* anatase titania, at a pressure of 6 GPa: SevenNet-0+D3(BJ) (machine-learned potential) enthalpy relative to the fluorite phase -71.93 meV per atom
* hafnium dioxide (Pca21), at a pressure of 9 GPa: PET-OMat-S (machine-learned potential) enthalpy relative to the fluorite phase -41.18 meV per atom
* calcium difluoride (Pnma), at a pressure of 2.5 GPa: WC (remark: doubtful: it includes the strain energy of another functional's geometry) enthalpy relative to the fluorite phase 25.64 meV per atom